formula & system & theory & remark & result \\
\hline
wurtzite GaN co-doped with Mg (16.7% of cation sites) and Ge (16.7% of cation sites) & stress-free, one quasi-random Ga32Mg8Ge8N48 cell, uniform polarization reversal through the layered hexagonal structure & r²SCAN+rVV10 & - & cell volume per cation at the saddle point 22.12 Å^3; saddle-point c/a ratio 1.367; calculated E$_{g}$ (at the transition state) 1.43 eV \\
polar orthorhombic ZrO$_{2}$ (space group Pca2₁) & (011) film at +2% biaxial strain, uniform polarization reversal with the polar and spacer layers swapping roles & r²SCAN+rVV10 & - & cell volume per cation at the saddle point 34.82 Å^3; calculated E$_{g}$ (at the transition state) 4.73 eV \\
vacancy-compensated Sr-doped Pca2₁ Hf$_{0.5}$Zr$_{0.5}$O$_{2}$, Sr on 6.25% of cation sites and vacancies on 3.12% of O sites & (111) film at -2% biaxial strain, one quasi-random Hf15Zr15Sr2O62 cell, lowest unconstrained path found for polarization reversal in 32 formula units & r²SCAN+rVV10 & - & cell volume per cation at the saddle point 33.16 Å^3; calculated E$_{g}$ (at the transition state) 4.44 eV \\
vacancy-compensated Sc-doped Pca2₁ HfO$_{2}$, Sc on 12.5% of cation sites and vacancies on 3.12% of O sites & (111) film at -2% biaxial strain, one quasi-random Hf28Sc4O62 cell, lowest unconstrained path found for polarization reversal in 32 formula units & r²SCAN+rVV10 & - & cell volume per cation at the saddle point 32.39 Å^3; calculated E$_{g}$ (at the transition state) 4.67 eV \\
polar Pca2₁ phase of HfO$_{2}$ with 3.12 cat.% Sc and H on 1.56% of anion sites & stress-free, one quasi-random Hf31ScO63H cell, uniform polarization reversal through the tetragonal structure & r²SCAN+rVV10 & - & cell volume per cation at the saddle point 33.07 Å^3; calculated E$_{g}$ (at the transition state) 5.01 eV \\
wurtzite AlN co-doped with Ca (16.7% of cation sites) and Si (16.7% of cation sites) & (0001) film at +1% biaxial strain, one quasi-random Al32Ca8Si8N48 cell, lowest unconstrained path found for polarization reversal in 48 formula units & r²SCAN+rVV10 & - & cell volume per cation at the saddle point 22.52 Å^3; saddle-point c/a ratio 1.569; calculated E$_{g}$ (at the transition state) 2.91 eV \\
antipolar orthorhombic (Pbca) ZrO2 with La on 6.25% of the cation sites and compensating vacancies on 1.56% of the O sites & clamped to the polar phase's (001) plane at -2% biaxial strain, in its own lowest orientation, one quasi-random Zr30La2O63 cell & r²SCAN+rVV10 & - & crystal volume per cation-sublattice site 34.30 Å^3; average biaxial film stress σ$_{f}$ (compressive negative) -0.1 GPa \\
vacancy-compensated Nd-doped Pca2₁ HfO$_{2}$, Nd on 6.25% of cation sites and vacancies on 1.56% of O sites & (111) film at 0% biaxial strain, one quasi-random Hf30Nd2O63 cell, uniform polarization reversal with the polar and spacer layers swapping roles & r²SCAN+rVV10 & 4f levels left out & cell volume per cation at the saddle point 33.64 Å^3; calculated E$_{g}$ (at the transition state) 4.20 eV \\
polar orthorhombic (Pca21) Hf0.5Zr0.5O2 with Al on 6.25% of the cation sites and H on 3.12% of the anion sites & stress-free, one quasi-random Hf15Zr15Al2O62H2 cell & r²SCAN+rVV10 & - & crystal volume per cation-sublattice site 33.15 Å^3; mean polar off-site displacement of the anion sublattice from fluorite 0.244 Å \\
vacancy-compensated Er-doped Pca2₁ HfO$_{2}$, Er on 6.25% of cation sites and vacancies on 1.56% of O sites & (111) film at 0% biaxial strain, one quasi-random Hf30Er2O63 cell, uniform polarization reversal with oxygen crossing the cation planes, through Pbcm & r²SCAN+rVV10 & 4f levels left out & cell volume per cation at the saddle point 32.91 Å^3; calculated E$_{g}$ (at the transition state) 3.80 eV \\
wurtzite AlN co-doped with Zn (16.7% of cation sites) and Zr (16.7% of cation sites) & (0001) film at -1% biaxial strain, one quasi-random Al32Zn8Zr8N48 cell, uniform polarization reversal through the layered hexagonal structure & r²SCAN+rVV10 & - & cell volume per cation at the saddle point 20.75 Å^3; saddle-point c/a ratio 1.478; calculated E$_{g}$ (at the transition state) 1.22 eV \\